DFT (r2SCAN) predicts that RuRh<sub>3</sub> [Pmmm] has an energy of formation of 0.02 eV per atom.

DFT (r2SCAN) predicts that TiNbAu [P4/nmm] (remark: without LO-TO splitting) has a top optical phonon of 247 cm⁻¹.